DFT results

| formula | space group | case | functional | remark | result |
|---|---|---|---|---|---|
| Pt6Li6Zn2SnGe | Fmm2 | - | DFT-LDA | - | formation energy per atom -0.5 eV/atom |
| PbTiBr6 | R3 | - | PBE+D3(BJ) | - | elastic constant C13 6.12 GPa; elastic constant C33 20.04 GPa; elastic constant C44 7.12 GPa; Poisson's ratio from the Hill-averaged bulk and shear moduli 0.291 |
| GaAl2PAs2 | P3m1 | -0.5% uniaxial strain parallel to [0001] | GFN1-xTB (tight binding) | - | energy relative to the unstrained structure 0.172 meV atom⁻¹; uniaxial stress (tension positive) -0.517 GPa |
| GeSb2S4 | - | ultrathin sheet | DFT-LDA | doubtful: it includes the strain energy of another functional's geometry | formation energy per atom -0.3 eV/atom |
| MnCoPd6 | P4/mmm | - | r2SCAN meta-GGA | - | net spin moment 1.0 μ_B/atom |
| La4YLuO9 | Cm | - | DFT (PBEsol) | doubtful | direction-averaged hole mass m_h (harmonic mean) 2.317 m_e |
| MgPb2Zn3Se6 | P31m | - | DFT (PBE) | - | calculated VBM–CBM gap 0.6 eV |
| CoNiGeSi | P21 | uniaxial [100] strain of +2.4%, laterally clamped | DFT-LDA | - | density of states within about 0.2 eV of the Fermi energy 0.500 states/eV per atom |
| HfZrSiPd | Pm | lattice parameters set to HfZrSiGe values | r2SCAN meta-GGA | - | mean nearest-neighbour (NN) spacing 2.609 angstrom; average of the 9 shortest interatomic distances from the Pd site 2.788 angstrom |
| NbWV2Si4 | Pmm2 | - | DFT (PBEsol) | - | atomic volume 14 Å3/atom |
| YAl3O6 | Pm | - | MACE-MPA-0 (machine-learned potential) | - | minimum optical phonon frequency ω_min at the Γ point (imaginary modes negative) 88.33 cm^-1 |
| NaCl-type boron arsenide | - | - | GFN1-xTB (tight binding) | - | density of states within about 0.2 eV of the Fermi energy 0.369 states/eV per atom; mean carrier speed at the Fermi energy 11.12 10⁵ m/s; energy relative to zinc blende 905.4 meV atom⁻¹ |
| MnFePtCo | Pmmm | - | DFT (PBEsol) | - | net spin moment 2.2 μ_B/atom |
| HgMnS2 | Cm | - | PET-OMat-S (machine-learned potential) | doubtful | G_Hill 15.63 GPa; Hill Young's modulus E_H 42.70 GPa; frequency of the highest optical mode at Γ in the computed cell 287.2 cm^-1; Poisson's ratio from the Hill-averaged bulk and shear moduli 0.366; longitudinal wave velocity of the polycrystalline aggregate 3.696 km/s; transverse sound velocity v_t of the polycrystalline aggregate 1.697 km/s |
| Tl2AgTiF6 | Fm-3m | - | DFT (PBE) | - | atomic volume 19 Å3/atom |
| Zn2SSe | P3m1 | ε_biax = -4.5% in the (0001) plane | MACE-MPA-0 (machine-learned potential) | - | energy relative to the unstrained structure 39.87 meV atom⁻¹; average of the two in-plane principal stresses (tension taken as positive) -6.809 GPa |